Calculated properties

* Ga2O3 (space group Pbcn), +2% biaxial strain in the (100) plane: DFT-PBEsol E_strained − E_unstrained 7.393 meV/atom, avg. in-plane stress (+ = tension) 6.120 GPa